HSE12s gives MgSc₂Ru [P4/mmm] a computed band gap of 0.00 eV.
MS2 gives PbCdTe2 [R3m] a computed band gap of 1.00 eV.
GW (G0W0@PBE) predicts that MoC [P63/mmc] has a computed band gap of 0.00 eV. When MoC (NaCl type, Fm-3m) is measured, the band gap is 0 eV (a metal, no gap).
HSE06+D3 predicts that C₁₀H₅F₅Fe [P2₁/m] (under an applied pressure of 1 GPa) has a computed band gap of 4.80 eV.
r2SCAN0 predicts that In₃AlP₂Sb₂ [P3m1] (lattice fixed to that of In₃AlAs₂Sb₂) has a computed band gap of 0.70 eV.
HSE06 predicts that Zr₈OsRu [P1̄] (+1.6% uniaxial deformation along [001]) has a computed band gap of 0.00 eV.
LDA predicts that chlorogermane (GeH₃Cl) [Cmc2₁] ((001) in-plane biaxial strain of -1%) has a computed band gap of 4.38 eV.
HSE06 gives CsLuZnF₆ [P312] a computed band gap of 7.64 eV.